Simulation summary

With DFT (r2SCAN), we obtain for Ru2NiAl3 in P-3m1 (at 2.5 GPa) a volumetric change of -1.169 %. With PET-MAD-S 1.6 (machine-learned potential), we obtain for Rb2LiLuF6 in Fm-3m a compression modulus of 46 GPa. With DFT (LDA), we obtain for W4Rh in I4/mmm (remark: doubtful: it includes the strain energy of another functional's geometry) a ΔE_f of 0.20 eV/atom. With DFT (LDA), we obtain for Ta2VSiC4 in P3m1 (on the lattice of Ta2NbSiC4) a calculated E_gap of 0.00 eV. Calculations on RuMo3CN in Imm2 with SCAN yield a density of states N(E) averaged over approximately E_F ± 0.2 eV of 0.472 states/eV per atom. With DFT (r2SCAN), we obtain for ordered Cd0.875Hg0.125Se in P3m1 (on the lattice of Cd7HgS8) a calculated E_gap of 0.91 eV. With DFT (r2SCAN), we obtain for AgAuSn2 in P4/mmm (on the lattice of AgInSn2) an average nearest-neighbor distance of 3.157 Å and an Au-site bond length averaged over the 12 nearest neighbours of 3.174 Å. Calculations on B2 PdAl with hybrid DFT (HSE06) yield a density of states N(E) averaged over approximately E_F ± 0.4 eV of 0.235 states/eV per atom. Calculations on Sr2Nb2O7 in C2/m with sX-LDA yield a calculated E_gap of 5.39 eV. As measured, Sr2Nb2O7 ((110) layered perovskite, Cmc21) has a band gap of 4.1 eV. Calculations on Ca2Rh3Pt2B4 in Fmmm with hybrid DFT (HSE06) yield a volume per atom of 13.9 A^3/atom. Calculations on BiSbSTe2 in P2/m with rVV10 yield a compression modulus of 34 GPa. Calculations on Ti2Sn in P63/mmc with PET-OMAD-S (machine-learned potential) yield a G_Hill of 53.70 GPa, a Young's modulus E in the Hill approximation of 139.2 GPa, a C11 of 198.2 GPa, a C12 of 120.0 GPa, a C13 of 28.42 GPa and a C33 of 273.6 GPa. Calculations on TaWMo4 in Cmmm (-3% biaxial strain in the (010) plane) with hybrid DFT (HSE06) yield a volume per atom of 15.2 A^3/atom. Calculations on LiGaS2 in I-42d with DFT (r2SCAN) (remark: doubtful: two programs disagree under PBEsol) yield an average nearest-neighbor distance of 2.319 Å, a cell length a of 5.576 Å, a cell length c of 10.28 Å and a Ga-site bond length averaged over the 4 nearest neighbours of 2.283 Å. With PET-OMat-S (machine-learned potential), we obtain for ordered Hf0.5Ti0.5Ir2Zn in P4/mmm a G_Hill of 88.82 GPa, a Young's modulus E in the Hill approximation of 233.7 GPa, a C11 of 346.6 GPa, a C12 of 108.7 GPa, a C13 of 175.9 GPa and a C33 of 283.7 GPa. With DFT (r2SCAN), we obtain for AgCu3 in Pmmm a density of states N(E) averaged over approximately E_F ± 0.2 eV of 0.267 states/eV per atom, an average band velocity magnitude at E_F of 10.97 10⁵ m/s, a G_Hill of 37.25 GPa, a Young's modulus E in the Hill approximation of 102.6 GPa, a VRH Poisson's ratio of 0.377 and a longitudinal acoustic velocity (polycrystalline average) of 4.452 km s⁻¹. With DFT (PBEsol), we obtain for CrB-type YSi in Cmcm (+1.6% uniaxial strain along [100], other dimensions held) (remark: without LO-TO splitting) a maximum zone-center phonon frequency (no LO-TO splitting) of 344 cm^-1. With DFT (r2SCAN), we obtain for ordered Mg0.2Cd0.4Zn0.4Te in R3m a volume per atom of 32.2 A^3/atom. With r2SCAN+rVV10, we obtain for 3R-InSe (+3% uniaxial strain along [1-100], other dimensions held) a calculated E_gap of 0.55 eV. When unstrained InSe (γ, R3m) is measured, the band gap is 1.29 eV. With optB86b-vdW, we obtain for Al5N2As2Sb in R3m (remark: doubtful) a density of states N(E) averaged over approximately E_F ± 0.2 eV of 0.105 states/eV per atom. With DFT (PBEsol), we obtain for LaAsS2 in Cm a ΔE_f of -1.26 eV/atom. Calculations on TiMoNbIr in F-43m (on the lattice of TiTaNbIr) with DFT (PBEsol) yield a density of states N(E) averaged over approximately E_F ± 0.2 eV of 0.669 states/eV per atom, an average band velocity magnitude at E_F of 2.909 10⁵ m/s, an unscreened plasma energy averaged over polarisation directions of 3.428 eV and a product of resistivity and electron mean free path, averaged over directions of 15.18 10⁻¹⁶ Ω m². Calculations on PtSe in R3m with optB88-vdW yield a volume per atom of 20.1 A^3/atom. Calculations on Pd2Al in C2/m with optB88-vdW yield a calculated E_gap of 0.00 eV. Calculations on NaBC in P-6m2 with DFT (r2SCAN) yield a calculated lowest direct band-gap energy E_dir of 1.357 eV. Calculations on RbPBr6 in C2/m with hybrid DFT (HSE06) yield a calculated lowest direct band-gap energy E_dir of 1.720 eV and a hole conductivity effective mass (directional harmonic mean) of 1.067 mₑ. With DFT (PBEsol), we obtain for Cd4Co in I4/m (remark: without LO-TO splitting) a maximum zone-center phonon frequency (no LO-TO splitting) of 204 cm^-1. With DFT (r2SCAN), we obtain for Mn2SnS4 in Cmmm (+1.5% shear strain between [010] and [100]) a frequency of the lowest Γ-point optical mode (negative values denote imaginary frequencies) of 74.65 cm^-1. With DFT (PBEsol), we obtain for NiO in Cmcm a mass density of 7.018 g cm⁻³, an average nearest-neighbor distance of 2.062 Å, a cell length a of 2.837 Å, a unit cell dimension b of 4.989 Å, a cell length c of 4.995 Å and a Ni-site bond length averaged over the 4 nearest neighbours of 2.068 Å. Measurements on NiO (Fm-3m) find a density of 6.72 g/cm³ (298 K). With SG4, we obtain for CaIrAl3 in I4mm a ΔE_f of -0.45 eV/atom. Calculations on MoAu in Cmme (on the lattice of NbAu) with BLYP (remark: doubtful) yield a density of states N(E) averaged over approximately E_F ± 0.2 eV of 1.013 states/eV per atom. With DFT (LDA), we obtain for HgSbP in Cm (+0.8% uniaxial strain along [010]) a density of states N(E) averaged over approximately E_F ± 0.2 eV of 0.150 states/eV per atom.